Calculated properties

ordered Mg0.5Zn0.5O (#8), [010] axis strained uniaxially by +4.5% by HSE06@PBE → computed E_gap 3.42 eV [observed: Mg0.5Zn0.5O (alloy): band gap 4.5 eV (film, metastable solid solution)]
Ti3W2VN6 (#38) by PET-OMat-S (machine-learned potential) → bulk modulus B0 298 GPa
CuAgInSn (#156), biaxial ε∥ = +1%, (10-10) plane by r2SCAN → density of states within about 0.2 eV of the Fermi energy 0.365 states/eV per atom, mean carrier speed at the Fermi energy 9.846 10⁵ m/s
Ba2BiSbO6 (R-3) by r2SCAN (remark: doubtful: the cell is unstable against strain in DFT) → single-crystal elastic constant C11 155.6 GPa, single-crystal elastic constant C12 158.5 GPa, single-crystal elastic constant C13 92.72 GPa, single-crystal elastic constant C33 194.9 GPa, single-crystal elastic constant C44 20.09 GPa